crystal & space group & case & method & work function [eV] \\
\hline
Nb3C2O2 & R-3m & (0001) surface & r2SCAN meta-GGA & 5.4 \\
ThB2(10-10) surface & P6/mmm, hexagonal & - & GGA-PBE & 2.8 \\
AuKGe(10-12) surface & P6_3/mmc, hexagonal & - & GGA-PBE & 3.3 \\
LiRhBi & P4/nmm & (001) surface & r2SCAN+rVV10 & 3.4 \\
Ga4YBa(0001) surface & P6/mmm, hexagonal & - & GGA-PBE & 1.7 \\
SrPb & Cmcm & (010) surface & GGA-PBE & 2.4 \\
HgPd2Ac2(001) surface & Pmmn, orthorhombic & - & r2SCAN+rVV10 & 2.5 \\
Th2BiN2(101) surface & I4/mmm, tetragonal & - & r2SCAN+rVV10 & 4.0 \\
SrCu2Ga & R-3m & (10-14) surface & GGA-PBE & 3.2 \\
SnNiLaH(112) surface & Pnma, orthorhombic & ISPIN = 1 & r2SCAN+rVV10 & 3.6 \\
Pb3Ca(110) surface & Pm-3m, cubic & - & r2SCAN+rVV10 & 3.7 \\
Cu2Ca3Si2(001) surface & Immm, orthorhombic & - & r2SCAN meta-GGA & 3.0 \\
Rh3La2SrSi3(001) surface & Pmmn, orthorhombic & - & r2SCAN+rVV10 & 2.6 \\
BePt(101) surface & P4/mmm, tetragonal & - & GGA-PBE & 5.4 \\
IrLi(0001) surface & P-6m2, hexagonal & - & GGA-PBE & 2.1 \\
ThGe & Fm-3m & (100) surface & GGA-PBE & 3.9 \\